{"compound": "Y3CTe", "space_group": "Cmcm, #63", "system": "(100)-oriented surface, 7.6 Å film", "method": "DFT-PBEsol", "workfunction [eV]": 3.03}
{"compound": "Co3CuAl2", "space_group": "P4mm, #99", "system": "(110)-oriented surface, 3.9 Å film", "method": "r2SCAN+rVV10", "workfunction [eV]": 4.55}
{"compound": "NiHfAs2", "system": "(100) film, about 10 Å thick (on the ordered crystal's own axes), with Bi for the outermost As", "method": "MS-B86bl", "workfunction [eV]": 3.77}
{"compound": "Hf2Rh2Au", "space_group": "P4/mbm", "system": "(100) surface, 11.0 Å film", "method": "hybrid DFT (HSE06)", "workfunction [eV]": 3.69}
{"compound": "Fe3Ga2", "space_group": "R-3m", "system": "(11-20) surface, 8.1 Å film", "method": "HSE12", "remark": "doubtful: the cells may be in different spin or electronic states, so their differences needn't come from the stated change", "workfunction [eV]": 4.53}
{"compound": "La3Zn2", "space_group": "I4/mmm, #139", "system": "(101)-oriented surface, 11.0 Å film", "method": "hybrid DFT (HSE06)", "workfunction [eV]": 3.07}
{"compound": "Ta2RuNiSi2", "space_group": "R3m, #160", "system": "(11-20)-oriented surface, 6.1 Å film", "method": "SCAN+rVV10", "workfunction [eV]": 4.50}
{"compound": "La2PTe", "space_group": "R3m, #160", "system": "(11-20)-oriented surface, 4.2 Å film", "method": "hybrid DFT (HSE06)", "workfunction [eV]": 3.10}